SrPbHf<sub>2</sub>O<sub>6</sub> (P4/nbm, tetragonal); DFT (PBEsol); mean electron effective mass 0.89 electron masses
CdSn<sub>2</sub>GeO<sub>4</sub> (Cm, monoclinic), under 3 GPa pressure; optB88-vdW; mean electron effective mass 0.91 electron masses
ordered In<sub>0.5</sub>GaAl<sub>0.5</sub>O<sub>3</sub> (R3, rhombohedral), ε_[1-100] = +0.5%, uniaxial; DFT (PBEsol); mean electron effective mass 0.24 electron masses
spinel CdAl<sub>2</sub>O<sub>4</sub>, ε_[001] = -0.8%, uniaxial; DFT-LDA; mean electron effective mass 0.31 electron masses
monoclinic ZrO<sub>2</sub> (P2<sub>1</sub>/c, monoclinic), ε_[001] = +1%, uniaxial; DFT (PBEsol); mean electron effective mass 1.52 electron masses
TlBiTeSe (C2/m); DFT (PBE); mean electron effective mass 0.11 electron masses
zinc-blende GeC (F-43m, cubic), -1.5% isotropic strain within the (110) plane; WC; mean electron effective mass 0.32 electron masses
Sc<sub>3</sub>AlO<sub>6</sub> (R3, rhombohedral); DFT (PBE) (remark: doubtful); mean electron effective mass 2.70 electron masses
Ga<sub>2</sub>Si<sub>2</sub>O<sub>7</sub> (C2/c, monoclinic); DFT (PBEsol); mean electron effective mass 0.39 electron masses
Cs<sub>2</sub>PtC<sub>2</sub> (P-3m1, trigonal), -2.25% (10-10) biaxial strain, out-of-plane dimension fixed; r2SCAN meta-GGA; mean electron effective mass 0.27 electron masses
Ca<sub>2</sub>TiSnO<sub>6</sub> (P4/mmm, tetragonal); r2SCAN+rVV10 (remark: doubtful); mean electron effective mass 0.70 electron masses
ordered Sc<sub>0.5</sub>Ga<sub>0.5</sub>N (P3m1, trigonal), under 5 GPa pressure; TASK; mean electron effective mass 0.25 electron masses
PbHfO<sub>2</sub>S (P4/mmm, tetragonal); DFT (PBE); mean electron effective mass 0.18 electron masses
AuSbF4 (Cmmm); r2SCAN+D3(BJ); mean electron effective mass 0.64 electron masses
ordered Ba<sub>0.5</sub>Sr<sub>0.5</sub>TiO<sub>3</sub> (Amm2, orthorhombic), lattice parameters set to BaCaTi<sub>2</sub>O<sub>6</sub> values; DFT (PBE); mean electron effective mass 0.71 electron masses
CuAg<sub>2</sub>TeS<sub>3</sub>Br (Cm, monoclinic); DFT (PBE); mean electron effective mass 0.26 electron masses
AlH3 (R-3c), +2% uniaxial strain along [0001], other dimensions held; DFT (PBEsol); mean electron effective mass 0.29 electron masses
Sn<sub>2</sub>ScTaO<sub>6</sub> (Fm-3m, cubic), under 20 GPa pressure; DFT (PBEsol); mean electron effective mass 0.22 electron masses
ordered Sn<sub>0.75</sub>Ge<sub>0.25</sub>O<sub>2</sub> (Pmmm, orthorhombic); r2SCAN meta-GGA; mean electron effective mass 0.21 electron masses
TiSn<sub>2</sub>S<sub>6</sub> (P-3m1, trigonal); DFT (PBE); mean electron effective mass 0.97 electron masses
ordered MgSn<sub>0.5</sub>Ge<sub>0.5</sub>O<sub>3</sub> (R3, rhombohedral); r2SCAN+D3(BJ); mean electron effective mass 0.33 electron masses
In3Al5N8 (P3m1); DFT (PBEsol); mean electron effective mass 0.19 electron masses
ordered Hg<sub>0.125</sub>Zn<sub>0.875</sub>Se<sub>0.5</sub>S<sub>0.5</sub> (Pm, monoclinic), +2% (001) biaxial strain, out-of-plane dimension fixed; DFT (PBE); mean electron effective mass 0.10 electron masses
TiWO<sub>5</sub> (I4mm, tetragonal); DFT (PBE) (remark: doubtful); mean electron effective mass 0.39 electron masses